First-principles data

| Crystal | Space group | System | Method | Remark | Substitution energy [eV] |
|---|---|---|---|---|---|
| famatinite Cu₃SbS₄ | - | Se replacing Sb (Se(Sb)), substitution level 1/4 | HSE06 hybrid DFT | doubtful: it includes the strain energy of another functional's geometry | 2.50 |
| rhombohedral PtTe | R3̄m, #166 | Sn replacing Pt (Sn(Pt)), substitution level 1/14 | DFT-LDA | doubtful: it includes the strain energy of another functional's geometry | 0.70 |
| cubic Sc₂Ni₂O₇ | Fd3̄m, #227 | Co replacing Ni (Co(Ni)), substitution level 1/8 | HSE06 hybrid DFT | - | -0.55 |
| triclinic Hf₃Te | P1, #1 | P replacing Te (P(Te)), substitution level 1/8 | GAM | doubtful: it includes the strain energy of another functional's geometry | -1.63 |
| BaInBi4 | F-43m | Mg substituting for In, 1 in 4 | HSE06 hybrid DFT | doubtful: it includes the strain energy of another functional's geometry | 0.42 |
| triclinic strontium metasilicate | P1̄, #2 | Y replacing Sr (Y(Sr)) (site 3 of 3), substitution level 1/6 | optPBE-vdW | doubtful: it includes the strain energy of another functional's geometry | 1.50 |
| orthorhombic WSeTe | Pmmn, #59 | P replacing Se (P(Se)), substitution level 1/8 | rVV10 | - | 0.91 |
| HfCl2Br2 | P2/c | Se substituting for Br, 1 in 12 | DFT (PBEsol) | doubtful: it includes the strain energy of another functional's geometry | 2.53 |
| monoclinic Li₅AuO₄ | C2/m, #12 | S replacing O (S(O)), substitution level 1/16 | HSE06 hybrid DFT | - | 2.35 |
| Ru4Zn2GaGe | P4/mmm | Al substituting for Ge, 1 in 4 | HSE06 hybrid DFT | doubtful: it includes the strain energy of another functional's geometry | -0.27 |
| rhombohedral Sc₂AuAl₃ | R3̄m, #166 | Pd replacing Au (Pd(Au)), substitution level 1/8 | DFT (PBEsol) | - | -0.48 |
| Nb6VPd | I4/mmm | Ni substituting for Pd, 1 in 4 | HSE06 hybrid DFT | doubtful: it includes the strain energy of another functional's geometry | 0.79 |
| monoclinic Al₆AsSb₅ | C2, #5 | Sn replacing Sb (Sn(Sb)) (site 2 of 3), substitution level 1/20 | r2SCAN meta-GGA | doubtful | 1.39 |
| cubic Ba₂LaRhO₆ | Fm3̄m, #225 | S replacing O (S(O)), substitution level 1/18 | MACE-MPA-0 (machine-learned potential) | - | 2.43 |
| hexagonal dinickel germanide | P6₃/mmc, #194 | Bi replacing Ge (Bi(Ge)), substitution level 1/12 | DFT (PBEsol) | - | 2.26 |
| B1 thorium monocarbide | - | B replacing C (B(C)), substitution level 1/16 | SevenNet-0 (machine-learned potential) | - | 0.35 |